Calculated properties

thermal ALD of CoSi2 on Co/Si-terminated CoSi2(110) from Co2(CO)8, then SiH4, then H2, doses: 10 Pa for 2 s then 100 Pa for 10 s then 100 Pa for 10 s, with 5 s purges by a mean-field microkinetic model on RPBE//rev-vdW-DF2 (worse than guessing on published processes) (remark: this model missed its lab check; growth from the precursor alone may be false; the model has no sink for the precursor's carbon, so any that stays limits growth; no sign that the precursor is stable; a dose's limit may be the assumed depth at some temperatures) → upper temperature limit of the ALD window (scanned from 50 to 400 °C) 400 °C
α-quartz SiO2(0001) with 9.7 geminal silanols per nm², etch step (*O)2SiF2 + HCl(g) + NH3(g) → (*O)SiClF2 + *OH + NH3(g) (HCl breaking the Si-O back bond, with NH3 as the proton's relay), 1.44 nm² cell by RPBE//r2SCAN+rVV10 (remark: r2SCAN+rVV10 missed its lab check on barriers; a higher saddle may lie on the way; the saddle covers only a later part of the step) → energy of the transition state with respect to the infinitely separated reactants 1.47 eV
non-crystalline In–Ga–Zn oxide with [In]:[Ga]:[Zn] = 3:2:1, O atom (bonded to 1 In and 2 Ga; 2.87 Å from the defect) at an O vacancy (charge 0; the missing O was bonded to 1 In and 2 Ga; nearest metals Ga at 1.5 Å, In at 1.9 Å, Ga at 2.2 Å, Ga at 3.4 Å and Ga at 3.5 Å) by LAK on r2SCAN geometries (remark: such values missed their lab check; a learned potential made the glass) → ¹⁷O quadrupole coupling constant (C_Q) 5.33 MHz
monoclinic zirconium dioxide (P2₁/c), complex formed by a C-for-O substitution and a Ga-for-Zr substitution, ground-state configuration in each charge state by hybrid DFT (HSE06) (remark: its two charges lie on unlike sites or axes; not checked against measurements) → (+1/-3) charge transition level above the VBM at -1.5% hydrostatic volume change 3.535 eV, (+1/-3) charge transition level above the VBM at +1.5% hydrostatic volume change 3.463 eV, thermodynamic transition level ε(+1/-3) relative to the valence band maximum under -2% biaxial strain in the (001) plane 3.538 eV, thermodynamic transition level ε(+1/-3) relative to the valence band maximum under +2% biaxial strain in the (001) plane 3.478 eV, Fermi level above EV at which the stable charge state changes between +1 and -3, at -1% strain under uniaxial stress along [100] 3.512 eV, Fermi level above EV at which the stable charge state changes between +1 and -3, at +1% strain under uniaxial stress along [100] 3.469 eV
reaction Ni(dmap)2* → Ni(CH3N(CH3)CH2C(CH3)O)(dmap)* + H* on Ni(111), dmap: 1-dimethylamino-2-propoxide by harmonic transition-state theory on RPBE//rev-vdW-DF2 → log10(k_rev/s⁻¹) at 300 °C, per site at unit coverages 10.5, log10 of the reaction probability per gas-surface collision at 300 °C -10.1
corundum (aluminum oxide), complex formed by a C-for-O substitution and a Zn-for-Al substitution, charge state -1, total spin 1, approximate point group C1 by DD-PBE0 on HSE06 geometries → sum of Al atomic spin populations 0.13 electrons, sum of C atomic spin populations 1.43 electrons, sum of O atomic spin populations 0.35 electrons, sum of Zn atomic spin populations 0.08 electrons
beta-gallium(III) oxide, complex formed by a Be-for-Ga substitution and a Fe-for-Ga substitution, ground-state configuration in each charge state by hybrid DFT (HSE06) (remark: the supercell may bias an open shell's anisotropy; not checked against measurements) → change in formation energy per unit tensile biaxial strain in the (001) plane for charge state +1 with the Fermi level at the valence band maximum 248 meV/%, rate of change of formation energy with axial tensile strain, stress applied along [100] only, charge +1, electron chemical potential at the valence band maximum 65 meV/%
diamond cubic Si (Fd-3m), Pt on Si's site next to Sb on Si's site, net spin 1 μB at charge 0 and 0 μB at charge -1 by HISS (remark: the spin is unsure; such values missed their lab check) → free-to-bound emission linewidth at 0 K (hole capture in charge state -1) 0.12 eV
polar orthorhombic hafnia (Pca2₁), complex formed by a Si-for-Hf substitution and a Ta-for-Hf substitution, charge -2, spin 1/2, about C1 symmetry, nucleus: Hf with 7 O at 2.03 to 2.25 Å, 3.48 Å from the atom with the most spin by hybrid DFT (HSE06) (remark: hardly checked against measurements for such a metal; the electron may be partly the host's own; the isotropic part lacks core polarization) → smallest-magnitude principal value of the ¹⁷⁷Hf hyperfine tensor 10.8 MHz, ¹⁷⁷Hf principal hyperfine coupling constant (middle by magnitude) 11.4 MHz, largest-magnitude principal value of the ¹⁷⁷Hf hyperfine tensor 12.2 MHz
Cl diffusion along the coincidence interface of Ir(111) with bcc Ta(110), 6:5 surface cells in registry, relative rotation 19.5°, tantalum strained by 0.8% and -1.3% by RPBE (remark: the same calculation in r2SCAN missed its lab check; an idealized interface) → ΔE_sub of Cl relative to the most stable Cl state there 0.32 eV
hexagonal lanthana (P3̄m1), complex formed by an Al-for-La substitution and H in an interstitial position, charge +1, C1 but nearly Cs symmetry, local vibrational mode: the 5th highest of 7, mainly a stretch of O-Al by DFT (r2SCAN) → fraction of the mode's kinetic energy on an O atom 1.80 Å from the defect's Al (larger fraction of 2 such atoms) 0.50, fraction of the mode's kinetic energy on an O atom 1.79 Å from the defect's Al (larger fraction of 2 such atoms) 0.18, proportion of the vibrational mode's kinetic energy carried by an O neighbour 1.80 Å away from the Al of the defect (lesser share of 2 such neighbours) 0.14, mode kinetic energy fraction on the defect Al 0.10, proportion of the vibrational mode's kinetic energy carried by an O neighbour 1.79 Å away from the Al of the defect (lesser share of 2 such neighbours) 0.06
GeS₂ (amorphous), reaction S-S + CH3OH → S-OCH3 + H-S of one molecule with one S-S bond, at one 2.06 Å bond picked for a low product, with the attacked S bonded to 1 S and 1 Ge, and the leaving S to 1 S and 1 Ge at an angle of 95° to the bond, at the transition state by r2SCAN+rVV10 (remark: a learned potential made the glass; the highest of 2 saddles) → Bader atomic charge Q of the attacked sulfur centre -0.12 e, Bader charge on the leaving S atom -0.10 e, Bader charge of the oxygen from the molecule -1.06 e, Bader effective charge of the H atom that undergoes transfer 0.23 e
α-In₂Se₃-type monolayer of Ga₂Se₂Te (Se-Ga-Se-Ga-Te from the bottom), ref. polar phase with the 4-coordinated metal on the bottom, AbCaB stacking with both metals 6-coordinated and the central anion centred, fully relaxed lattice by DFT-LDA (remark: not checked against measurements; rough, as the gap is nearly or fully closed; the gap closes away from the polar form, so it's sensitive to the k-mesh) → total energy minus that of the polar structure 189.00 meV per 5-atom cell
Si-O hydrolysis of SiF₃-OZr(OH)₃ (Zr silicate cluster) aided by H₃PO₄(aq), 3 additional explicit water molecules, 1 M etchant, associative mechanism by LC-ωPBE-D3(BJ)/SMD//B3LYP-D4 (remark: this method missed its lab check; the metal has fewer neighbors than in many solids, so may react far more easily than its film; the metal may hold too few waters; forms with a further bridge, which can be much lower, were left out) → Δ‡G at 25 °C (greatest increase from the reactants or any preceding local minimum, counting those off the path) 49.5 kJ/mol, decadic logarithm of the Eyring–Polanyi rate per bond in s⁻¹ at 25 °C with etchant at 1 mol dm⁻³ 4.1
gas-phase reaction Co(allyl)(CO)₂ + e⁻ → Co(CO)₂ + CH2=CHCH2⁻ by CCSD(T)//ωB97X-D3(BJ) (remark: not checked against measurements; some of this molecule's thresholds have a large triples correction) → thermochemical reaction threshold ΔE(0 K) 2.61 eV
gas-phase reaction Mo(CO)5 + SiH(OSiH3)3 → MoH(Si(OSiH3)3)(CO)5, second reactant: a molecular model of a hydride; surface modeled: silica by ωB97M-V//ωB97X-D3(BJ) → Eckart tunneling correction factor for the highest transition state at 100 °C 1, Eckart tunneling correction factor for the highest transition state at 200 °C 1, Eckart tunneling correction factor for the highest transition state at 300 °C 1, Eckart tunneling correction factor for the highest transition state at 400 °C 1
amorphous Si₃N₄ surface bearing 4.3 F nm⁻² and 4.3 NH nm⁻², surface N atom (bonded to H and 2 Si, and to Al of the adsorbate; 0.8 Å below the adsorbate-free surface's top heavy atom) beside intact adsorbed AlMe3, at a coverage of 0.86/nm² by PBEsol ΔSCF on r2SCAN+rVV10 geometries (remark: its lab check passed, but had no case like this; one small patch, and a learned potential made the glass; the surface is metastable, as it has a lower form) → N 1s BE (vs. E_vac of the adsorbate-free surface, one-point calibration to experiment) 403.50 eV, N 1s chemical shift referenced to the substrate's own N 1s line 0.57 eV
the reaction W(CH3)6(g) + 3/4 (CH3)3CNH2(g) → W(s) + 3 CH3CH2CH3(g) + 3/4 NH3(g) by rev-vdW-DF2 (remark: this method missed its lab check, putting depositions too far uphill) → reaction energy (electronic) -5.19 eV, reaction free energy at 200 °C with each gas at 1 bar -6.30 eV, reaction free energy at 300 °C with each gas at 1 bar -6.56 eV, reaction free energy at 400 °C with each gas at 1 bar -6.81 eV
the reaction Al(CH3)(Cp)* → Al(Cp)* + CH3* on θ-CuAl2(101) by non-spin-polarized r2SCAN+rVV10//rev-vdW-DF2 in VASP (remark: the same calculation in rev-vdW-DF2 missed its lab check; these minima needn't be the lowest) → intrinsic forward barrier from the minimum immediately before the transition state 0.236 eV, ETS − E(local minimum just after the TS) 0.840 eV
TiN (titanium mononitride) (Fm3̄m), Cr-for-Ti substitution by RPBE on r2SCAN geometries (remark: not checked against measurements) → Cr impurity formation energy, referenced to bulk Cr and bulk Ti 2.59 eV
reaction Ru(C2H5)Cp(CO)2* + O* → Ru(C2H4)Cp(CO)2* + OH* on Ru(10-11) by r2SCAN+rVV10//rev-vdW-DF2 (remark: the same calculation in rev-vdW-DF2 missed its lab check; the barrier may be far too high, as the path may not begin at the reactant's lowest pose; only an estimate, as no saddle converged; further bonds break past the saddle) → Ea relative to separately adsorbed reactants 1.26 eV
gaseous Zr(CH2SiMe3)Cl3, name: trichloro(trimethylsilylmethyl)zirconium by G0W0@ωB97X-D3(BJ)//ωB97X-D3(BJ) (remark: not checked against measurements) → IE of occupied level 13, numbered from the top with degenerate levels merged 15.8 eV, IE of occupied level 14, numbered from the top with degenerate levels merged 21.4 eV, IE of occupied level 15, numbered from the top with degenerate levels merged 22.2 eV, IE of occupied level 16, numbered from the top with degenerate levels merged 23.2 eV, IE of occupied level 17, numbered from the top with degenerate levels merged 24.4 eV, IE of occupied level 18, numbered from the top with degenerate levels merged 38.2 eV
GaN(101̄0) surface without adsorbates, reaction NH3(g) → NH2* + H* (dissociative adsorption; NH2 goes to the Ga atom and H to the N atom) at two top atoms that face each other across a trough (bare Ga and bare N), periodic surface cell, 1.32 nm² by transition-state theory on RPBE//r2SCAN+rVV10 (remark: r2SCAN+rVV10 missed its lab check on barriers) → log₁₀ of the first-order rate constant for reaction from the adsorbed state, in s⁻¹, at 700 °C 12.4
gaseous PtF5, 10 Pa in 100 Pa of N2 by unimolecular rate theory on CCSD(T)//PBE0-D3(BJ) (remark: the same calculation in ωB97M-V missed its lab check on main-group rates; the program warned about an electronic state; spin-orbit coupling is treated only roughly) → log10 of an upper bound on the total one-step unimolecular decomposition rate in s⁻¹ at 100 °C -2.7, log10 of an upper bound on the total one-step unimolecular decomposition rate in s⁻¹ at 200 °C 0.4, log10 of an upper bound on the total one-step unimolecular decomposition rate in s⁻¹ at 300 °C 2.3, log10 of an upper bound on the total one-step unimolecular decomposition rate in s⁻¹ at 400 °C 3.5, temperature for an upper-limit total one-step unimolecular decomposition rate of 0.01 s⁻¹ 120 °C
amorphous InZnO_x (In/Zn = 2/1), O atom (bonded to 2 In and 1 Zn; to 3 In and 1 Zn without the defect; 1.58 Å from the defect) at interstitial H (charge +1; as a hydroxyl; nearest metals In at 2.5 Å, In at 2.6 Å, Zn at 2.7 Å, In at 2.8 Å and Zn at 2.9 Å) by HSE06 on r2SCAN geometries (remark: such values missed their lab check; a learned potential made the glass) → ¹⁷O quadrupole coupling constant (C_Q) -3.53 MHz
gas-phase conversion of RhHF₅ to RhH₂F₄ via protonolysis by H₂ with release of HF by ωB97X-D3(BJ) → H-H bond length (reacting bond, second reactant) 0.76 Å, Mayer bond order of the reactive hydrogen–hydrogen bond in reactant 2 1.00
indium- and antimony-doped TiO₂ anatase (1 In and 1 Sb in place of titanium in 16 formula units), lowest-energy arrangement identified, zero stress, space group P1, ideal anatase setting with a ≤ b, monodomain, clamped (constant-strain) response at 0 K by DFT (PBEsol) (remark: the same calculation in r2SCAN+rVV10 missed its lab check; functionals disagree on whether it's polar; the cell is polar, so this may be a frozen ferroelectric's response) → minimum eigenvalue of the total (electronic + ionic) dielectric tensor 25.6, second-largest eigenvalue of the total (electronic + ionic) dielectric tensor 61.3, maximum static dielectric eigenvalue ε_max 66.3
the aqueous equilibrium [Cu(H2O)6]²⁺ + C5HF6O2⁻ ⇌ [Cu(C5HF6O2)(H2O)4]⁺ + 2 H2O, ligand, in any protonation state: hexafluoroacetylacetonate by ωB97M-V/SMD//B3LYP-D4 with no outer waters (remark: this method missed its lab check; the method's mean absolute error on like measurements is 9.3 log units) → lg K for complex formation at 25 °C 8.7, standard reaction Gibbs energy at 25 °C -49.5 kJ/mol
bare (100) surface of MgO, band of the antisymmetric C-H stretch of CH3 bonded to Mg and Si (mixed with the antisymmetric C-H stretch of CH3 bonded to Si; 2 modes per cell) at the reacting site after the step SiMe3(NMe2) → SiMe3* + NMe2*, supercell cross-section 1.4 nm² by r2SCAN+rVV10 (remark: such values missed their lab check in r2SCAN+rVV10; the product may have lower forms) → harmonic vibrational frequency (intensity-weighted average) 3070 cm⁻¹, band position with Morse anharmonic correction 2942 cm⁻¹, ω_harm (D in place of H) 2266 cm⁻¹
zero-bias MIM junction of FE Hf₀.₅Zr₀.₅O₂(001) (Pca2_1) with Mo(110) on both sides, 8 cation layers thick, ordered cation sublattice, bcc Mo matched to the film's in-plane cell, single-domain model with abrupt interfaces, polarization taken relative to cubic fluorite, Ru-substituted first electrode plane at the top interface, polarization pointing toward that interface by RPBE on r2SCAN+rVV10 geometries (remark: not checked against measurements; an electrode reconstructed) → out-of-plane electric field E_film (negative if opposed to the polarization P) 4.8 MV/cm
ZnO (zinc(II) oxide) (P6₃mc), wurtzite, uniaxial compression along [21̄1̄0], all other stress components relaxed by DFT (r2SCAN) (remark: past the first instability in r2SCAN) → frequency of the softest non-translational phonon mode in a small supercell under 14% compressive strain (negative values denote imaginary modes) 1.45 THz, frequency of the softest non-translational phonon mode in a small supercell under 16% compressive strain (negative values denote imaginary modes) 1.34 THz, frequency of the softest non-translational phonon mode in a small supercell under 18% compressive strain (negative values denote imaginary modes) 1.21 THz, frequency of the softest non-translational phonon mode in a small supercell under 20% compressive strain (negative values denote imaginary modes) 1.11 THz, frequency of the softest non-translational phonon mode in a small supercell under 30% compressive strain (negative values denote imaginary modes) -4.91 THz
C5H4Et adsorbed on Rh(100), cell cross-section 1.82 nm^2 by rev-vdW-DF2 (remark: a forced packing, past saturation; lies above a mixture of thinner and denser layers in rev-vdW-DF2) → work function for an areal density of 3.3 adsorbates per nm² 3.83 eV, q_Bader per adsorbate (average, 3.3 nm⁻²) -0.29 e